1. NaZn2 [Fd-3m]: WC density of states within about 0.2 eV of the Fermi level 0.310 states/eV per atom